Calculated properties

compound  space group  case  functional  result
FeAl (iron monoaluminide)  No. 74  (010) face, 8.0 Å slab  r²SCAN  electron work function 4.6 eV
(010) IrCo2Cu2Al5 surface  No. 12  6.0 Å slab  SevenNet-0 (machine-learned potential)  surface energy σ 1.5 J/m²